hexagonal CsScO2 (P6_3/mmc) was studied in MACE-MPA-0 (machine-learned potential), where its lowest optical phonon at the zone centre (negative if imaginary) equals 45.00 cm⁻¹.

Within PBEsol, tetragonal CdSc2S4 (P-42m) (lattice fixed to that of CdAl2S4) is found to have a lowest optical phonon at the zone centre (negative if imaginary) of 35.35 cm⁻¹, a mean electronic relative permittivity of 6.649, a long-wavelength refractive index (mean over directions) of 2.579 and a birefringence (extraordinary less ordinary index) of -0.006.

Within PBEsol, rhombohedral Zn2ScIn3O8 (R-3m) is found to have a lowest optical phonon at the zone centre (negative if imaginary) of 74.39 cm⁻¹, a mean electronic relative permittivity of 4.653 and a long-wavelength refractive index (mean over directions) of 2.157.

monoclinic Y2SnTe4 (C2/m) was studied in PBEsol, where its lowest optical phonon at the zone centre (negative if imaginary) equals 54.65 cm⁻¹.

Within HSE06, Ti2Ta5Nb (I4/mmm) is found to have a lowest optical phonon at the zone centre (negative if imaginary) of -67.60 cm⁻¹.

cubic TiMnCoGe (F-43m) was studied in r²SCAN, where its lowest optical phonon at the zone centre (negative if imaginary) equals 237.8 cm⁻¹.

Within HSE06, Cs2ZnCl4 (I4/mmm) is found to have a lowest optical phonon at the zone centre (negative if imaginary) of -70.45 cm⁻¹.

cubic TiMnRhGe (F-43m) was studied in LDA, where its lowest optical phonon at the zone centre (negative if imaginary) equals 222.2 cm⁻¹.

Within HSE06, chalcopyrite copper gallium ditelluride (I-42d) (+1% uniaxial strain parallel to [100]) is found to have a lowest optical phonon at the zone centre (negative if imaginary) of 57.75 cm⁻¹.

monoclinic Pt2Cu3 (C2/m) was studied in MACE-MPA-0 (machine-learned potential), where its lowest optical phonon at the zone centre (negative if imaginary) equals 90.71 cm⁻¹.

Within PET-OMat-S (machine-learned potential), TiCu2Ir (Fm-3m) is found to have a lowest optical phonon at the zone centre (negative if imaginary) of 123.7 cm⁻¹.

Within MACE-MPA-0 (machine-learned potential), orthorhombic Ta2AlCo5 (C222) (+2.4% uniaxial strain parallel to [100]) is found to have a lowest optical phonon at the zone centre (negative if imaginary) of 70.01 cm⁻¹.

orthorhombic BaAg2AlSn (Imm2) was studied in PET-OMat-S (machine-learned potential), where its lowest optical phonon at the zone centre (negative if imaginary) equals 48.84 cm⁻¹.

Within PBEsol, trigonal LaGa2Si2 (P-3m1) is found to have a lowest optical phonon at the zone centre (negative if imaginary) of 84.78 cm⁻¹, a resistivity from phonons at 300 K (in the basal plane) of 28.41 μΩ cm, a resistivity from phonons at 300 K (along c) of 65.08 μΩ cm, an electron-phonon coupling constant λ of 0.530 and an electrons' mean free path at 300 K of 5.852 nm.

Within PBEsol, tetragonal IrAgCu2 (P4/mmm) (at 5 GPa) is found to have a lowest optical phonon at the zone centre (negative if imaginary) of 96.30 cm⁻¹.

Within r²SCAN, Zr2Pt2S2Te5Se (Cm) is found to have a lowest optical phonon at the zone centre (negative if imaginary) of 52.29 cm⁻¹.